DFT results

| compound | case | method | remark | result |
|---|---|---|---|---|
| monoclinic (P21/c) Hf0.5Zr0.5O2 with Si on 6.25% of the cation sites | clamped to the polar phase's (111) plane at +1% biaxial strain, in its own lowest orientation, one quasi-random Hf15Zr15Si2O64 cell | r2SCAN+rVV10 | the monoclinic phase is strongly distorted | mean BEC of Si 4.13 e; mean BEC of Hf 5.23 e; mean BEC of Zr 5.31 e; mean BEC of O -2.60 e |
| tetragonal (P42/nmc) HfO2 with Si on 12.5% of the cation sites, with the dopants clustered on neighbouring sites | stress-free, Hf28Si4O64 cell | r2SCAN+rVV10 | the tetragonal cell is distorted, and is tetragonal only on average | mean BEC of Si 3.99 e; mean BEC of Hf 5.18 e; mean BEC of O -2.51 e |